DFT results

K₂Na₅AgSe₄ [Cm] | DFT-PBE (remark: doubtful: the cell and its end members may not have kept one structure) | mixing energy relative to KAg₃Se₂ and KNa₃Se₂ in the C2/m structure: -29.00 meV/atom